Computed values

Crystal, Space group, System, Functional, Remark, Result
orthorhombic InGaP2, #31, under uniaxial strain of +2% in the [100] direction, MACE-MPA-0+D3(BJ) (machine-learned potential), -, "ΔE vs. the undeformed cell 2.595 meV/atom; σ (uniaxial, tension positive) 1.789 GPa"
orthorhombic PbSnSTe, #59, under uniaxial strain of +2.4% in the [001] direction, DFT (PBE), -, "ΔE vs. the undeformed cell 2.389 meV/atom; σ (uniaxial, tension positive) 1.014 GPa"
anatase (TiO2), -, +4.5% shear deformation between [110] and [001], GFN1-xTB (tight binding), -, ΔE vs. the undeformed cell 2.623 meV/atom; shearing stress (τ) 1.966 GPa
trigonal Sn3Ge3Si2, #156, (11-20)-plane biaxial strain: -1%, GFN1-xTB (tight binding), -, ΔE vs. the undeformed cell 1.652 meV/atom; mean biaxial stress (tension positive) -1.002 GPa
trigonal ScCu2InO4, #164, (0001)-plane biaxial strain: -2%, DFT (PBE), -, ΔE vs. the undeformed cell 7.337 meV/atom; mean biaxial stress (tension positive) -4.176 GPa
Sn4GeSi3, Pmm2, -2.4% biaxial strain in the (010) plane, DFT (PBEsol), -, ΔE vs. the undeformed cell 10.96 meV/atom; mean biaxial stress (tension positive) -2.725 GPa
Na2TaNbO6, P4/mmm, "-3% biaxial strain in the (001) plane, other dimensions held", DFT (PBE), -, ΔE vs. the undeformed cell 39.11 meV/atom; mean biaxial stress (tension positive) -17.76 GPa
hexagonal KNbSe2, #194, (0001)-plane biaxial strain: -2%, DFT (PBEsol), -, ΔE vs. the undeformed cell 8.825 meV/atom; mean biaxial stress (tension positive) -3.058 GPa
cubic Ba2BiTaO6, #225, (001)-plane biaxial strain: +0.8%, DFT (PBE), -, ΔE vs. the undeformed cell 1.537 meV/atom; mean biaxial stress (tension positive) 2.143 GPa
monoclinic CaMgCd2Cl8, #10, +2.25% shear deformation between [010] and [100], PBE+D3(BJ), -, ΔE vs. the undeformed cell 0.659 meV/atom; shearing stress (τ) 0.375 GPa
tetragonal Hg5S4Te, #119, "(100) in-plane biaxial strain of +3%, no out-of-plane cell relaxation", DFT-LDA, -, ΔE vs. the undeformed cell 18.50 meV/atom; mean biaxial stress (tension positive) 3.516 GPa
monoclinic SnSiO4, #3, (010)-plane biaxial strain: +0.8%, MACE-MPA-0 (machine-learned potential), -, ΔE vs. the undeformed cell 0.482 meV/atom; mean biaxial stress (tension positive) 0.634 GPa
orthorhombic LiAgGeO3, #25, under uniaxial strain of +1% in the [001] direction, DFT (PBE), -, "ΔE vs. the undeformed cell -0.041 meV/atom; σ (uniaxial, tension positive) 0.185 GPa"
tetragonal AlBN2, #115, +1.2% shear deformation between [100] and [001], PET-MAD-S 1.6+D3(BJ) (machine-learned potential), -, ΔE vs. the undeformed cell 0.815 meV/atom; shearing stress (τ) 2.733 GPa
monoclinic SnSi9C2, #8, under uniaxial strain of -1% in the [010] direction, DFT (PBEsol), doubtful, ΔE vs. the undeformed cell 0.807 meV/atom
cubic Ba2ZrSnO6, #225, (001)-plane biaxial strain: +2%, DFT (PBE), doubtful, ΔE vs. the undeformed cell 9.846 meV/atom
trigonal HfZrS4, #164, (0001)-plane biaxial strain: -0.8%, MACE-MPA-0+D3(BJ) (machine-learned potential), -, ΔE vs. the undeformed cell 1.596 meV/atom; mean biaxial stress (tension positive) -1.497 GPa
orthorhombic Pt4Ni2Ge3, #38, under uniaxial strain of -1% in the [001] direction, PET-OMat-S (machine-learned potential), -, "ΔE vs. the undeformed cell 0.392 meV/atom; σ (uniaxial, tension positive) -0.799 GPa"
orthorhombic ZrGeTe4, #36, +1.5% shear deformation between [100] and [001], DFT-LDA, -, ΔE vs. the undeformed cell 0.416 meV/atom; shearing stress (τ) 0.313 GPa
monoclinic ZnSiN2, #14, (001)-plane biaxial strain: -1.5%, SevenNet-l3i5 (machine-learned potential), -, ΔE vs. the undeformed cell 4.786 meV/atom; mean biaxial stress (tension positive) -4.630 GPa
tetragonal NaSr2SiI, #99, +2.25% shear deformation between [100] and [001], DFT (PBEsol), -, ΔE vs. the undeformed cell 0.126 meV/atom; shearing stress (τ) 0.045 GPa
rhombohedral MgCdSn2O6, #146, +3.6% shear deformation between [11-20] and [0001], PBE+D3(BJ), -, ΔE vs. the undeformed cell 2.387 meV/atom; shearing stress (τ) 1.673 GPa
rhombohedral YSc2In2N5, #166, "(0001) in-plane biaxial strain of -1.5%, no out-of-plane cell relaxation", MACE-MPA-0 (machine-learned potential), -, ΔE vs. the undeformed cell 8.311 meV/atom; mean biaxial stress (tension positive) -7.240 GPa
orthorhombic PtCoSi2, #26, under uniaxial strain of +1.2% in the [100] direction, PET-OMat-S (machine-learned potential), -, "ΔE vs. the undeformed cell 0.540 meV/atom; σ (uniaxial, tension positive) 1.099 GPa"